In-Ga-Zn oxide (amorphous, 2:1:1 metal atomic ratio), O atom (bonded to 2 In and 2 Ga; to 2 In and 1 Ga without the defect; 3.33 Å from the defect) at an O vacancy (charge 0; the missing O was bonded to 2 In and 2 Zn; nearest metals In at 1.3 Å, In at 1.8 Å, Zn at 2.3 Å, Zn at 2.7 Å and Ga at 3.5 Å) / HSE06 on r²SCAN geometries (remark: such values missed their lab check; a learned potential made the glass; includes a lasting rearrangement of the glass) / ¹⁷O C_Q: -2.33 MHz
cleavage of iodine from surface-bound SiH₃I, with SiH₃ and I both staying adsorbed, on C54-TiSi₂(111) terminated by silicon / optB88-vdW//rev-vdW-DF2 (remark: the same calculation in rev-vdW-DF2 missed its lab check; it probably has a faster way to split) / ETS relative to the gas-phase reactant: -0.11 eV
Pca2₁ Hf₀.₅Zr₀.₅O₂ with La on 12.5% and Ta on 12.5% of the cation sites, unstressed, one Hf₁₂Zr₁₂La₄Ta₄O₆₄ SQS, uniform polarization inversion, SA-type oxygen displacement across the cation planes, Pbcm structure on the path / r²SCAN+rVV10 (remark: this method missed its lab check; the polar phase is strongly distorted; real films switch at far lower fields) / ideal coercive field from the steepest point of the switching energy profile, forward: 12.6 MV/cm / backward intrinsic coercive field (maximum-slope estimate from the switching path): 13.9 MV/cm
a-In-Zn-O (cation ratio In:Zn = 1:1), O atom (neighbours Zn at 1.91 Å (which has 4 O), Zn at 2.02 Å (5 O), Zn at 2.06 Å (4 O), In at 2.23 Å (6 O)), no defects, quench #4, broadening = 1 eV, energy calibrated to expt. ZnO peak / r²SCAN with half a core hole (remark: such values missed their lab check; a learned potential made the glass) / E_onset (O K-edge, σ = 0.25 Mb): 531.51 eV / absorption-weighted mean photon energy ⟨E⟩ at the O K edge from 528 to 548 eV: 538.67 eV / oxygen K-edge absorption peak energy (1st of 2 peaks): 534.8 eV / energy of the 2nd of 2 maxima in the oxygen K-edge X-ray absorption spectrum: 543.4 eV
a-SiO₂ with a surface OH coverage of 4.1 per nm², HfCl4 adsorbed on a full inhibitor layer of butanoic acid (bound by nPrCOOH + OH* → C4H7O2* + H2O; 3.4 per nm²), at a gas pressure of 10 Pa, in a 1.45 nm² simulation cell / transition-state theory on HSE06-D3(BJ)//r²SCAN+rVV10 (remark: not checked against measurements; one patch of a glass that a learned potential made; the slab has a lower form; with estimated vibrations) / log10 θeq of the intact molecule at 250 °C, neglecting reactions: 0.0
gas-phase dissociative electron attachment e⁻ + SiH(NMe2)3 → Si(NMe2)3⁻ + H / B2GP-PLYP-D3(BJ)//ωB97X-D3(BJ) (remark: not checked against measurements) / thermochemical onset at 0 K: 2.99 eV
gaseous In(HCOO) / ωB97X-D3(BJ) / dipole moment: 1.42 D
Al–acac bond breaking (Al(acac)I* → AlI* + acac*) on the Al/Co-terminated CoAl(110) slab, acac: acetylacetonate / harmonic transition-state theory on optB88-vdW//rev-vdW-DF2 (remark: the same calculation in rev-vdW-DF2 missed its lab check on barriers; the saddle has no imaginary mode on a rigid slab; DFT didn't follow the whole path) / log10 of the reverse reaction rate per site in s⁻¹ at unit coverages and 300 °C: 10.9
HF adsorbed on bare monoclinic HfO2(001), coverage 0.95 per nm², reacted: split into F (on Hf) and H (on O), 1 F-H bond opened / ωB97M-V//r²SCAN+rVV10 (remark: not checked against measurements; the surface is metastable, as it has a lower form) / adsorption energy of the reacted state relative to the gas-phase molecule (negative if exothermic): -3.16 eV
decomposition of adsorbed CH₃C(O)CHC(O)O to adsorbed CH₃C(CH)O and adsorbed CO₂ on the Cu(111) surface / harmonic transition-state theory on optB88-vdW//rev-vdW-DF2 (remark: the same calculation in rev-vdW-DF2 missed its lab check on barriers) / log10(k1/s⁻¹), forward step, T = 200 °C: 5.8 / log10(k1/s⁻¹), forward step, T = 300 °C: 7.2 / log10(k1/s⁻¹), forward step, T = 400 °C: 8.2 / log10 of the reverse reaction rate per site in s⁻¹ at unit coverages and 300 °C: 5.7
reaction RuCp2* → Ru(Cp)* + (Cp)* on Ru(0001) precovered with 10.1 O per nm², lateral cell area: 1.59 nm² / optB88-vdW//rev-vdW-DF2 (remark: the same calculation in rev-vdW-DF2 missed its lab check on clean surfaces' barriers; DFT didn't follow the whole path) / ETS relative to the gas-phase reactant: 0.77 eV
gas-phase dissociative ionization e⁻ + Al(SiMe3)Cl2 → Al(SiMe3)Cl⁺ (rearranged) + Cl + 2 e⁻ / PBE0-D3(BJ)//ωB97X-D3(BJ) (remark: not checked against measurements) / thermochemical onset at 0 K: 10.98 eV
AlCl₃ on OH-terminated hexagonal La₂O₃(0001) with 10.0 OH per square nanometre, non-dissociative adsorption, θ = 0.83 nm⁻² / r²SCAN+rVV10 (remark: partly dissociated, with a bond stretched by over 18%; one of several forms of this termination; the surface is metastable, as it has a lower form; a bond of the surface opens) / adsorption-induced deformation energy of the surface: 3.13 eV / adsorbate distortion energy: 3.68 eV / adsorbate-slab interaction energy, excluding deformation energies: -10.87 eV / nonlocal dispersion contribution to the adsorption energy: -0.47 eV / adsorption ΔZPE: 0.03 eV / highest adsorbate harmonic frequency: 630 cm⁻¹
AlN (wurtzite), Mg content 12.5% and Ti content 12.5% of cation sites, zero pressure, one Al₃₆Mg₆Ti₆N₄₈ SQS / r²SCAN+rVV10 / mean Bader charge on Al atoms: 2.50 e / mean Bader charge on Ti atoms: 2.04 e / mean Bader charge on Mg atoms: 1.70 e / mean Bader charge on N atoms: -2.34 e
low-density a-InGaZnO₄ model with ρ = 5.24 g·cm⁻³, 13 O atoms (those within 4 Å of the defect) at an O vacancy holding one H (charge +1; as H on metal; the missing O was bonded to 2 Ga and 1 Zn; nearest metals Ga at 1.8 Å, Ga at 2.1 Å, Zn at 2.7 Å, In at 3.6 Å and In at 3.9 Å) / r²SCAN (remark: not checked against measurements; a learned potential made the glass; without the cell's charged background, about 0.2 eV higher per unit of positive charge) / average initial-state O 1s core-level binding energy shift relative to the same atoms in the defect-free structure: 0.12 eV
ligand-exchange pathway from PtCl₂(CO)₂ + Al(CH₃)₃ to Pt(CH₃)Cl(CO)₂ + Al(CH₃)₂Cl in the gas phase / r²SCAN-D4//ωB97X-D3(BJ) (remark: not checked against measurements) / ΔHr(T = 298 K): -106.4 kJ mol⁻¹
MoCl5 adsorbed on Si(100)-(2×1), with one OH and one H on each dimer, and every OH on the same side of the row, coverage 0.85 per nm², intact / r²SCAN+rVV10 (remark: not checked against measurements; the gap nearly closes, so it's sensitive to the cell and method) / adsorption energy, negative when adsorption is favourable: -1.40 eV
In-Ga-Zn oxide (amorphous, 3:2:1 metal atomic ratio), O atom (bonded to 3 In and 1 Zn; 2.74 Å from the defect) at interstitial H (charge -1; as a hydroxyl; nearest metals Ga at 2.4 Å, Zn at 2.6 Å, In at 2.7 Å, Ga at 2.8 Å and In at 2.9 Å) / r²SCAN (remark: such values missed their lab check; a learned potential made the glass; it may ionize in a larger cell; metals trap two of the electrons, and in HSE06 such forms are almost never as stable as charge +1) / ¹⁷O C_Q: 1.32 MHz / asymmetry ηQ of the quadrupole coupling tensor: 0.56
the reaction TiNI3* + H* → TiNI2* + HI* on N/Ti-terminated TiN(100) / rev-vdW-DF2 / length of the breaking Ti-I bond in the transition state: 3.23 Å / transition-state I–H distance for the bond being formed: 1.79 Å / magnitude of the imaginary frequency at the transition state in the rigid-slab approximation: 265 cm⁻¹ / net charge on the adsorbate at the saddle point (Bader partitioning): -0.89 e / zero-point energy correction to the forward activation energy: -0.07 eV
the gas-phase reaction Zn(OEt)2 + NH3 → Zn(NH2)(OEt) + EtOH / transition-state theory on ωB97M-V//PBE0-D3(BJ) (remark: not checked against measurements; the saddle lies below the separated products; the reactants first form a complex; the barrier from the reactants' complex may be much higher) / log10(k_obs/s⁻¹) under pseudo-first-order conditions, 100 Pa co-reactant, 200 °C: 2.6 / log10(k_obs/s⁻¹) under pseudo-first-order conditions, 100 Pa co-reactant, 300 °C: 2.6 / log10(k_obs/s⁻¹) under pseudo-first-order conditions, 100 Pa co-reactant, 400 °C: 2.6
bare Mo(110) slab, reaction HBpin → C6H12BO2* + H* (by C-H scission; HBpin = pinacolborane), slab cell with a surface area of 1.12 nm² / optB88-vdW//r²SCAN+rVV10 (remark: r2SCAN+rVV10 missed its lab check on barriers) / Ea from the adsorbed state: 0.78 eV / energy of the transition state with respect to the separated reactants: -1.02 eV
amorphous Hf2Si2O5N2, reaction Si-O + HF → Si-F + H-O of one molecule with one Si-O bond, at one 1.68 Å bond picked as typical, with the attacked Si bonded to 2 O and 2 N, and the leaving O to 1 Si and 2 Hf at angles of 92° and 127° to the bond / PBE0-D3(BJ) on r²SCAN+rVV10 geometries (remark: not checked against measurements; a learned potential made the glass; the search is unsure in glasses with a metal) / relative energy ΔE of the reactant complex (free gas + empty glass = 0): -0.32 eV
the aqueous cleavage of the Si-N bond of Si(NH2)2(OH)-N(SiH3)2 (a cluster model of silicon nitride) by H3PO4, 3 further explicit waters, etchant at 1 mol/L, associative path / ωB97M-V/C-PCM//B3LYP-D4 (remark: this method missed its lab check; probably overstates the barrier, as another protonated group would leave first; ωB97M-V's Si-N barriers are far below those from measured etch rates) / Δ‡G at 25 °C (greatest increase from the reactants or any preceding local minimum, counting those off the path): 50.0 kJ mol⁻¹ / log10 of the Eyring rate constant per bond (s⁻¹) at 25 °C and 1 M etchant: 4.0
amorphous In-Ga-Zn oxide (In:Ga:Zn = 1:1:2), O atom (bonded to 1 In, 1 Ga and 1 Zn; 2.56 Å from the defect) at interstitial H (charge -1; as H on metal; nearest metals Zn at 1.7 Å, In at 2.1 Å, Zn at 2.3 Å, Ga at 2.6 Å and In at 3.2 Å) / r²SCAN (remark: not checked against measurements; a learned potential made the glass; usually not the lowest form at this charge; without the cell's charged background, about 0.2 eV higher per unit of positive charge; with the core hole its sign may differ) / initial-state O 1s core-level shift (CLS) from the mean O binding energy in the defect-free film: -0.29 eV / initial-state contribution to the O 1s binding energy shift, referenced to the same atom with no defect present: -0.34 eV
gaseous tris(acetylacetonato)aluminium (Al(acac)3), C atom (bonded to H and 2 C; one of 3 alike), free gas-phase molecule / r²SCAN+rVV10 / d(C–H): 1.08 Å / interatomic distance between bonded C atoms: 1.40 Å
calcium and tantalum co-doped GaN, hexagonal BN-like polymorph with planarity enforced, 16.7% and 8.33% of cation sites respectively, zero pressure, one Ga₃₆Ca₈Ta₄N₄₈ SQS / HSE06 on r²SCAN+rVV10 geometries (remark: not checked against measurements) / total energy relative to the wurtzite structure: 333.0 meV per formula unit
β-Si3N4 (P63/m), interstitial Rh, net spin 2 μB at charge +1 and 1 μB at charge 0 / HSE (remark: such barriers missed their lab check, and real ones can be far lower) / Marcus barrier for conduction-band electron capture by the +1 charge state: 0.99 eV / classical hole trapping barrier from configuration-coordinate potential energy curves, defect charge 0 before capture: 1.83 eV / Marcus barrier height for hole trapping at the defect with charge 0: 1.61 eV
CCHC on I/Rh(111) at an I precoverage of 4.0 atoms/nm², lateral cell area: 1.01 nm² / optB88-vdW//rev-vdW-DF2 (remark: the same calculation in rev-vdW-DF2 missed its lab check on clean surfaces) / E_f (vs. CH₄(g), H₂(g)): 4.55 eV / change in adsorbate binding energy from the clean surface (positive = weakened, negative = strengthened): 0.55 eV
NiAl (Pm-3m), Ti migration by the vacancy mechanism, on Ni's site, paired with a vacancy of Ni / r²SCAN / transition-state titanium magnetic moment: 0.89 Bohr magnetons / saddle-point relaxation volume: 12.9 Å³ / shortest Ti-Al interatomic distance at the saddle point: 2.58 Å / shortest Ti-Ni interatomic distance at the saddle point: 2.81 Å
TiAl₃ (I4/mmm), one O atom captured by the Al monovacancy, lowest-energy Al site / r²SCAN+rVV10 on rescaled r²SCAN geometries (remark: not checked against measurements) / log₁₀ cv for 50% O trapping at 100 °C (cv in vacancies per host atom): -19.0 / log₁₀ cv for 50% O trapping at 400 °C (cv in vacancies per host atom): -10.8 / log₁₀ cv for 50% O trapping at 800 °C (cv in vacancies per host atom): -7.0
polar Pca2₁ phase of ZrO₂ with 6.25 cat.% Ga and compensating vacancies on 1.56% of O sites, biaxially strained (+2%) (001) film, one Zr₃₀Ga₂O₆₃ special quasi-random supercell, monodomain state, direction 1 the long axis and direction 3 the polar axis, with P measured from fluorite / r²SCAN (remark: not checked against measurements; the polar phase is strongly distorted) / elastic constant C11: 198 GPa / elastic constant C22: 342 GPa / elastic constant C33: 351 GPa / elastic constant C23: 113 GPa / elastic constant C13: 65 GPa / elastic constant C12: 56 GPa
AlN, V_N–Ga_Al center, lowest formation energy configuration for each q / DD-r²SCAN (remark: not checked against measurements) / relaxation volume in charge state -1 with the Fermi level at the valence band maximum: 2.3 Å³ / trace of the relaxation volume tensor for q = -1, EF at the CBM: -4.8 Å³ / dΔE_f/dε for (001) in-plane biaxial strain (positive in tension), q = -1, εF = 0 at the VBM: -35 meV/% / lowest slope of formation energy vs. tensile strain among defect orientations, uniaxial stress along [100], charge -1, Fermi level at the valence band maximum: -29 meV/% / max. dE_f/dε over orientations (uniaxial stress ∥ [100], tensile ε > 0, q = -1, EF = E_VBM): 20 meV/%